When a (110) slab of Ag2CuAl [P4mm] (4.3 Å thick film) is calculated with DFT (r2SCAN), the calculated energy gap is 0.00 eV.